Computed values

* KCrUO₆(NO₃) (P2₁/c, no. 14): DFT-HSE06 calculated least direct gap 3.96 eV, calculated band gap with spin-orbit coupling 3.80 eV, calculated least direct gap with spin-orbit coupling 3.82 eV
* V₅O₆(BO₃) (Cmc2₁, no. 36): DFT-HSE06 calculated least direct gap 2.65 eV
* WTeSe (P-6m2): DFT-HSE06 calculated least direct gap 0.89 eV, calculated band gap with spin-orbit coupling 0.57 eV, calculated least direct gap with spin-orbit coupling 0.57 eV
* manganous sulfate (P1̄, no. 2): DFT-HSE06 calculated least direct gap 4.81 eV